With DFT-r2SCAN, we obtain for an As-on-N substitution (next to 3 Hf and 3 Sc) in Sc5Hf3N8 (R-3m) (1 out of 16) an average DOS within approximately ±0.4 eV of the Fermi level of 0.210 states/eV per atom.
Calculations on an Au-on-Ru substitution in L12 NbRu3 (Pm-3m) (1 out of 24) with DFT-r2SCAN yield an energy of substitution of -0.10 eV.
Calculations on a Bi-on-Ge substitution in Ti4Co7Ge6 (Im-3m) (1 out of 12) with DFT-HSE06 yield an average DOS within approximately ±0.4 eV of the Fermi level of 0.496 states/eV per atom.
Calculations on SmScSi (I4/mmm) with DFT-r2SCAN yield an average DOS within approximately ±0.2 eV of the Fermi level of 1.495 states/eV per atom, a spin polarization near E_F of 85.86 % and a largest atomic spin magnetic moment of 5.379 Bohr magnetons.
With PBEsol+DMFT, we obtain for LiTiRhPb (F-43m) a computed band gap of 0.92 eV.
With DFT (LDA), we obtain for neutral Ca on the Sr site in Sr2CaMoN4 (Pmn21) (relative to the pure elements, supercell of 32 atoms) (remark: doubtful: it includes the strain energy of another functional's geometry) a ΔE_f of -0.19 eV.
With r2SCAN+D4, we obtain for a neutral S vacancy (site 1 of 3) in MgZn5S3Te3 (P3m1) (36-atom cell, from the pure elements) a ΔE_f of 4.02 eV.
With r2SCAN+rVV10, we obtain for a Sn-on-vanadium substitution in V2Cr3 (I4/mmm) (1 out of 10) an average DOS within approximately ±0.4 eV of the Fermi level of 0.860 states/eV per atom.
With DFT (LDA), we obtain for Ba3NF3 (P21/m) (remark: doubtful: it includes the strain energy of another functional's geometry) a formation energy per atom of -3.06 eV atom⁻¹.
Calculations on an ultrathin sheet of InRhBr6 (C2) (thickness of 2 layers) with HSE06+D3 (remark: doubtful) yield a hole conductivity effective mass (directional harmonic mean) of 3.892 m₀.
Calculations on Cl substituting for F (4-fold site) in Tl5F3Br2 (C2/m) (1 in 9) with DFT-HSE06 yield a computed maximum gap around the Fermi energy of 2.814 eV and a computed occupied-unoccupied gap of 2.814 eV.
Calculations on IrBiS (Pca21) with SevenNet-l3i5+D3(BJ) (machine-learned potential) yield a lowest optical phonon frequency at Γ (imaginary shown as negative) of 67.67 1/cm.